Calculated properties

* Zr3Fe7ZnAl (R3m): r2SCAN formation energy per atom -0.18 eV per atom
* Mg5Pd6Cu (Immm): r2SCAN orbital-resolved DOS at E_F for Pd 4d (eV⁻¹ per Pd atom) 0.17, orbital-resolved DOS at E_F for Cu 3d (eV⁻¹ per Cu atom) 0.11
* PdAl₂ (No. 62): r2SCAN formation energy per atom -0.62 eV per atom
* BiSb₃Te₃S₃ (No. 8): r²SCAN+rVV10 density of states effective mass of holes 0.23 m₀, VB effective density of states at 300 K 2.8e+18 cm⁻³, energy offset between the first and second valence bands 0.92 eV
* Ru₂Rh (No. 8): r2SCAN V/N 13.6 Å^3/atom
* C₅H₆O₇U (No. 4): r²SCAN+rVV10 calculated smallest direct gap 2.75 eV, calculated E_g (with SOC) 2.42 eV
* Fr2Li2HfTe4 (C222): HSE06 calculated E_gap 2.57 eV
* Sr₃Al₂Ge₃ (No. 63): r2SCAN imaginary part of the interband dielectric function at 3 eV 20, imaginary part of the interband dielectric function at 5 eV 6.4